DFT results

Formula  Space group  System  Theory  Remark  Surface energy [J/m²]  observed
Cu2InGaO4  P-3m1  (10-10) surface, 13.6 Å film  MACE-MPA-0 (machine-learned potential)  -  0.50  -
RuCoCuAl3  Amm2  (010) surface, 6.2 Å film  PET-OMat-S (machine-learned potential)  -  1.69  -
(11-20)-oriented rhombohedral GeTe surface  -  8.3 Å film  optB88-vdW  doubtful: it includes the strain energy of another functional's geometry  0.33  -
(11-20)-oriented AlGaCu₂O₄ surface  P-3m1  5.8 Å film  SevenNet-l3i5 (machine-learned potential)  -  0.92  -
(110)-oriented rock-salt KCl surface  Fm-3m  6.8 Å film  PET-MAD-S 1.6+D3(BJ) (machine-learned potential)  -  0.39  KCl (Fm-3m): surface energy = 0.11 J/m² (298 K)
(10-10)-oriented InSc₂N₃ surface  P-3m1  8.4 Å film  GGA-PBEsol  -  2.91  -
(110)-oriented zinc-blende AlAs surface  -  8.1 Å film  PET-MAD-S 1.6 (machine-learned potential)  -  0.84  -
(100)-oriented orthorhombic Bi₂Se₃ surface  Pnma  11.7 Å film  optB86b-vdW  doubtful: it includes the strain energy of another functional's geometry  0.26  -
(0001)-oriented Mo₂Nb surface  P-3m1  8.4 Å film  GGA-PBE  -  3.09  -
(010)-oriented Mo₃WTa surface  Cm  8.9 Å film  GGA-PBEsol  -  3.19  -
(110)-oriented Ti₃Hf surface  P4/mmm  8.5 Å film  GGA-PBE  -  1.53  -
(0001)-oriented α-quartz SiO₂ surface  P3₂21  5.5 Å film  non-SCC DFTB (tight binding)  -  1.60  SiO2 (quartz, P3121): mean surface energy = 0.78 J/m² (powder)